r2SCAN+SOC gives neutral interstitial indium in In2Ga2S3Te in #6 (relative to the pure elements, supercell of 32 atoms) a formation energy E_f of 1.9 eV.
PET-OMat-S (machine-learned potential) predicts that a neutral Cd vacancy (site 5 of 5) in Cd5ZnSe4Te2 in Cm (36-atom cell, from the pure elements) has a formation energy E_f of 2.5 eV.